{"compound": "amorphous ternary oxide containing indium and gallium in a mole ratio of 1 to 2", "system": "O atom (bonded to 1 In and 2 Ga; 2.94 Å from the defect) at an O vacancy holding one H (charge -1; as H on metal; the missing O was bonded to 1 In and 2 Ga; nearest metals Ga at 1.5 Å, In at 1.6 Å, Ga at 2.3 Å, Ga at 3.3 Å and In at 3.4 Å)", "method": "LAK on r2SCAN geometries", "remark": "such values missed their lab check; a learned potential made the glass; metals trap two of the electrons, and in HSE06 such forms are almost never as stable as charge +1", "oxygen-17 quadrupolar coupling C_Q [MHz]": 5.26}
{"compound": "ReF6 + AlCl3 → ReClF5 + AlCl2F (gas-phase ligand exchange)", "method": "r2SCAN-D4//ωB97X-D3(BJ)", "remark": "not checked against measurements; strong spin-orbit coupling is left out", "ΔH of reaction at 298 K [kJ mol⁻¹]": -16.8}